According to PBE, the (010) surface plane of HZO (P21/m, monoclinic) (7.2 Å film) has a calculated band gap of 3.56 eV.